Calculations on MoWO6 (space group P3) (1 + 1 superlattice) with HSE06 (remark: doubtful: two programs disagree under PBEsol) yield a W–neighbour distance averaged over the 3 closest atoms of 1.779 Å.